DFT results

compound & symmetry & method & E_surf [J/m^2] \\
\hline
Li8HfO6(0001) surface & P63cm & DFT-r2SCAN & 0.6 \\